Computed values

Task: estimate the PBEsol result for Pt-site Ir in NbPtSi (niobium platinum silicide) (Pnma) (site fraction 1/8).
Answer: DOS near EF (about ±0.4 eV) 0.553 states/eV per atom

Task: estimate the PBEsol result for Ta-site Zr in intermetallic TaNbRu₄Co₂ (Pmm2) (site fraction 1/4).
Answer: DOS near EF (about ±0.4 eV) 1.147 states/eV per atom

Task: estimate the r2SCAN result for AcCoOsO6 (P312).
Answer: DOS near EF (about ±0.4 eV) 0.299 states/eV per atom, spin polarization near the Fermi level 97.54 % and maximum atom-resolved spin moment 1.128 μ_B

Task: estimate the r2SCAN+SOC result for Rh-site Ag (next to 4 Ir and 8 Rh) in intermetallic IrRh₆Zn (P4/mmm) (site fraction 1/24).
Answer: DOS near EF (about ±0.4 eV) 0.983 states/eV per atom

Task: estimate the r2SCAN result for Ni-site Pt (next to 2 Co, 8 Fe and 2 Ni) in intermetallic Fe₄CoNi₃ (I4/mmm) (site fraction 1/12).
Answer: DOS near EF (about ±0.4 eV) 0.743 states/eV per atom, spin polarization near the Fermi level -63.64 %, total magnetic moment per cell 60.85 μ_B and maximum atom-resolved spin moment 3.039 μ_B

Task: estimate the rVV10 result for ordered V₃Sn₀.₅Ge₀.₅ (Pm-3).
Answer: DOS near EF (about ±0.4 eV) 1.336 states/eV per atom

Q: What does vdW-DF3-opt1 give for SrHfZr₂N₄ (strontium hafnium zirconium nitride) (R3m)?
A: The DOS near EF (about ±0.4 eV) is 0.243 states/eV per atom.

Q: What does r2SCAN give for Pt-site Co in intermetallic Mg₆PtIn₂ (P31m) (site fraction 1/6)?
A: The DOS near EF (about ±0.4 eV) is 0.355 states/eV per atom.

Task: estimate the PBEsol result for intermetallic La₂Rh₃Zn (P6₃/mmc).
Answer: DOS near EF (about ±0.4 eV) 0.625 states/eV per atom, elastic stiffness c11 189.8 GPa, elastic stiffness c12 83.43 GPa, elastic stiffness c13 99.72 GPa, elastic stiffness c33 207.0 GPa and elastic stiffness c44 -0.39 GPa

Q: What does LDA give for a neutral Co vacancy in CoNi₃Ge₄ (cobalt nickel germanide) (Pm) (32-atom host supercell)?
A: The DOS near EF (about ±0.4 eV) is 0.360 states/eV per atom.

Task: estimate the r2SCAN result for a neutral In vacancy (next to 3 Ag, 3 Au and 6 In) in intermetallic Au₅Ag₄In₃ (Cm) (36-atom host supercell) (remark: doubtful: a label or description may not fit the structure that was computed).
Answer: DOS near EF (about ±0.4 eV) 0.269 states/eV per atom

Task: estimate the r2SCAN result for a neutral Cu vacancy in CoCu2Al4 (R-3m) (28-atom cell).
Answer: DOS near EF (about ±0.4 eV) 0.409 states/eV per atom, spin polarization near the Fermi level -23.53 %, total magnetic moment per cell 3.949 μ_B and maximum atom-resolved spin moment 1.128 μ_B

Task: estimate the PBEsol result for HfTa₃C₄ (hafnium tantalum carbide) (Cmmm).
Answer: DOS near EF (about ±0.4 eV) 0.287 states/eV per atom

Task: estimate the MGGAC result for TaReS₄ (tantalum rhenium sulfide) (P-1).
Answer: DOS near EF (about ±0.4 eV) 0.248 states/eV per atom

Task: estimate the HSE06 result for a neutral O vacancy (site 1 of 2) in Ba₆NO₃F₂ (C2/m) (36-atom host supercell).
Answer: DOS near EF (about ±0.4 eV) 0.211 states/eV per atom

Q: What does HISS give for Gd-site Lu in intermetallic GdCd₂ (P6/mmm) (25% Lu substitution)?
A: The DOS near EF (about ±0.4 eV) is 0.474 states/eV per atom, the spin polarization near the Fermi level is 16.71 %, the total magnetic moment per cell is 23.36 μ_B and the maximum atom-resolved spin moment is 7.457 μ_B.

Task: estimate the r2SCAN result for a neutral Sc vacancy in intermetallic ScZn₂ (P6₃/mmc) (36-atom host supercell).
Answer: DOS near EF (about ±0.4 eV) 0.681 states/eV per atom

Task: estimate the HSE12s result for Nb substituting for La in La2BiO2 (I4/mmm) (25% Nb).
Answer: DOS near EF (about ±0.4 eV) 0.375 states/eV per atom

Task: estimate the rev-vdW-DF2 result for Si-site As in monoclinic Pt₃Si (site fraction 1/8).
Answer: DOS near EF (about ±0.4 eV) 0.352 states/eV per atom

Task: estimate the SOGGA result for Ag2CuAlTe4 (C2).
Answer: DOS near EF (about ±0.4 eV) 0.559 states/eV per atom

Q: What does r2SCAN-L give for a neutral Cu-on-Al antisite defect (9-fold site) in intermetallic PtCu₂Al₂ (P3m1) (30-atom host supercell)?
A: The DOS near EF (about ±0.4 eV) is 0.358 states/eV per atom.

Task: estimate the r2SCAN-L result for Ga₃Al₅N₇As (Cm).
Answer: DOS near EF (about ±0.4 eV) 0.029 states/eV per atom

Task: estimate the HSE06 result for trinickel silicide (Ni₃Si) (P6₃/mmc).
Answer: DOS near EF (about ±0.4 eV) 0.372 states/eV per atom

Task: estimate the HISS result for ScZrS (scandium zirconium sulfide) (P4/nmm).
Answer: DOS near EF (about ±0.4 eV) 0.541 states/eV per atom